First-principles data

The (010) surface of MgCdSSe (Pmc21) (7.2 Å film) was studied in PBEsol, where its calculated smallest direct gap equals 1.963 eV.